Computed values

Within PBE, the (11-20) surface of WP (P-6m2) (11.3 Å film) (remark: doubtful: it includes the strain energy of another functional's geometry) is found to have a surface energy σ of 2.34 J/m².
Within LDA, neutral V_{Ga} in Ga₂InP₃ (I4̄m2, no. 119) (30 atoms per supercell, pure elements as reference) (remark: doubtful: it includes the strain energy of another functional's geometry) is found to have a ΔE_f of 4.54 eV.
Within PBE+D3(BJ), monoclinic gallium telluride (C2/m, no. 12) is found to have an average layer spacing d_avg of 7.274 Å.
LiGaSe2 (I-42d) was studied in LDA, where its average electron effective mass equals 0.23 m₀.
In₂YN₃ (101̄0) (P3̄m1, no. 164) (11.8 Å thick) was studied in PBE, where its work function equals 4.82 eV.
Within PBEsol, NiPtSi₂ (100) (Pmn2₁, no. 31) (3.5 Å thick) is found to have a mean nearest-neighbor separation of 2.352 Å, a z_max − z_min of the slab's atomic positions of 2.580 Å and a smallest interatomic separation of 2.352 Å.
The (100) surface of monoclinic InGaO3 (C2/m) (12.7 Å film) was studied in PBEsol, where its E_vac − E_CBM equals 4.96 eV.
WTiTe₈ (100) (P422, no. 89) (19.3 Å thick) was studied in PBEsol, where its mean nearest-neighbor separation equals 2.825 Å, its z_max − z_min of the slab's atomic positions equals 17.07 Å and its smallest interatomic separation equals 2.805 Å.
PtNi (112̄0) (R3̄m, no. 166) (9.3 Å thick) was studied in LDA, where its mean nearest-neighbor separation equals 2.506 Å, its z_max − z_min of the slab's atomic positions equals 7.863 Å and its smallest interatomic separation equals 2.428 Å.
Within PBEsol, FeB-type TiSi (Pnma) is found to have a formation energy per atom of -0.85 eV per atom. Measurements on TiSi (Pnma) find a formation enthalpy of -39.2 kcal/mol (298 K).
Within PBEsol, HfCo₂Si₂ (100) (I4/mmm, no. 139) (5.5 Å thick) is found to have a mean nearest-neighbor separation of 2.316 Å, a z_max − z_min of the slab's atomic positions of 4.017 Å and a smallest interatomic separation of 2.163 Å.
F_{O} (site 2 of 3) in TiGe₃O₈ (Cmmm, no. 65) (1 of 16 replaced) was studied in PBEsol (remark: doubtful), where its total spin moment m_s of the cell equals 0.969 μB and its max. atomic spin moment m_s equals 0.336 μB.
Mo₂TaW₃B₂P₂ (Pm, no. 6) was studied in PBE, where its density of states within about 0.4 eV of the Fermi energy equals 0.524 states/eV per atom.
Within PET-OMAD-S (machine-learned potential), TiSnAs2Te2 (Imm2) is found to have an atomic volume of 22.8 Å³/atom.
Within HSEsol, Al₃PAs₂ (112̄0) (P3m1, no. 156) (6.0 Å thick) is found to have a calculated minimum direct band gap of 1.058 eV.
Within LDA, a 2D form of ZnPS₃ (C2/m, no. 12) (3-layer) is found to have an E_vac − E_CBM of 4.28 eV.
The (110) surface of Co (Fm-3m) (6.2 Å film) was studied in r2SCAN+rVV10, where its work function equals 4.66 eV. Measurements on Co (fcc, Fm-3m) find a work function of 5 eV.
Sc_{In} (site 1 of 2) in ordered InGa₀.₅Al₀.₅S₃ (R3, no. 146) (1 of 6 replaced) was studied in BLYP (remark: doubtful), where its calculated largest gap near E_F equals 1.226 eV and its calculated energy gap between occupied and unoccupied states equals 1.226 eV.
A 2D form of ordered Sn₀.₅Ge₀.₅Se (Pmc2₁, no. 26) (3-layer) was studied in LDA (remark: doubtful), where its E_vac − E_CBM equals 4.57 eV.
ordered Hf₀.₅Ti₀.₅O₂ (100) (I4̄m2, no. 119) (3.9 Å thick) was studied in PET-OMAD-S (machine-learned potential), where its surface energy σ equals 0.75 J/m².
Within PBE+D4, the (001) surface of InGaBi2 (P-4m2) (4.7 Å film) (remark: doubtful: the k-mesh, or the interpolation on it, may be too coarse) is found to have a density of states within about 0.2 eV of the Fermi energy of 0.225 states/eV per atom.
Within PET-OMat-S (machine-learned potential), HfSi₂N₄ (P2₁/m, no. 11) is found to have an atomic volume of 12.5 Å³/atom.
The (100) surface of InGa2As3 (Imm2) (6.1 Å film) was studied in HSEsol, where its calculated VBM–CBM gap equals 0.77 eV.
Within r2SCAN+rVV10, Sc_{Hf} in ordered BaHf₀.₅Zr₀.₅O₃ (P4/mmm, no. 123) (1 of 4 replaced) (remark: doubtful: the moment doesn't fit the electron count, so bands are partly filled on this k-mesh) is found to have a total spin moment m_s of the cell of 0.594 μB and a max. atomic spin moment m_s of 0.057 μB.
Within rev-vdW-DF2, a 2D form of InSbSeTe₂ (R3m, no. 160) (3-layer) is found to have a mean nearest-neighbor separation of 2.949 Å, a thickness between the outermost atoms of 26.52 Å and an average layer spacing d_avg of 9.838 Å.
ScYN₂ (100) (P4/nmm, no. 129) (5.0 Å thick) was studied in r²SCAN, where its mean nearest-neighbor separation equals 2.185 Å, its z_max − z_min of the slab's atomic positions equals 3.295 Å and its smallest interatomic separation equals 2.089 Å.
Within r²SCAN, neutral V_{Al} (next to 8 Al, 1 Mo and 3 Ti) in Al₆MoTi (C2/m, no. 12) (24 atoms per supercell, pure elements as reference) is found to have a ΔE_f of 2.44 eV.
ordered Sn₀.₅Ge₀.₅S₀.₅Se₀.₅ (112̄0) (R3m, no. 160) (8.0 Å thick) was studied in PBEsol, where its VBM depth below vacuum equals 4.71 eV.
Within HSE06@PBE, a 2D form of ordered GeS₀.₂₅Se₀.₂₅Te₀.₅ (Pm, no. 6) (2-layer) is found to have a calculated VBM–CBM gap of 0.53 eV.
A neutral O vacancy in CsOs2O6 (I41/amd) (36-atom cell, from the pure elements) was studied in PBEsol, where its ΔE_f equals 3.06 eV.
Within PBEsol, C54 titanium digermanide (010) (Fddd, no. 70) (4.3 Å thick) is found to have a density of states within about 0.2 eV of the Fermi energy of 0.732 states/eV per atom.
Within PBEsol, neutral V_{O} (site 2 of 4) in ordered Hf₂TiSi₀.₅Ge₀.₅O₈ (P4̄m2, no. 115) (24 atoms per supercell, pure elements as reference) is found to have a ΔE_f of 6.24 eV.